We ran r2SCAN meta-GGA on Pd diffusing interstitially in rock salt MgO (path: the lowest for long-range travel, charge +2) (remark: a doubtful electronic state; not checked against measurements) and found that its lowest eigenvalue of the saddle-point elastic dipole tensor relative to the orientation-averaged ground state (positive for lattice expansion) is -5.1 eV, its ΔP<sub>2</sub> (ΔP<sub>1</sub> ≤ ΔP<sub>2</sub> ≤ ΔP<sub>3</sub>), principal values of the saddle-point elastic dipole minus the orientation-averaged ground-state dipole, positive = expansive is -0.8 eV and its highest principal value of the activation elastic dipole tensor (saddle point minus orientation-averaged ground state, positive for expansion) is 1.5 eV.